Simulation summary

Q: What does hybrid DFT (HSE06) give for a C interstitial defect in zincblende ZnS in F-43m, no. 216?
A: The minimum C–S interatomic distance in charge state +3 is 1.74 Å, the minimum C–S interatomic distance in charge state +2 is 1.70 Å, the minimum C–S interatomic distance in charge state +1 is 1.59 Å, the minimum C–S interatomic distance in charge state 0 is 1.65 Å, the minimum C–S interatomic distance in charge state -1 is 1.71 Å and the minimum C–S interatomic distance in charge state -2 is 1.77 Å.